DFT results

Ti6Mo2Cu3Ni [I4mm] was studied in PET-OMat-S (machine-learned potential) (remark: doubtful: the cell and its end members may not have kept one structure), where its enthalpy of mixing ΔH_mix from the P4/mmm end members Ti3MoCu2 and Ti3MoNi2 equals 1.120 meV per atom.

Within LDA, Ti3MoCuNi [I4/mmm] (remark: doubtful: it includes the strain energy of another functional's geometry) is found to have an enthalpy of mixing ΔH_mix from the P4/mmm end members Ti3MoCu2 and Ti3MoNi2 of 3.725 meV per atom.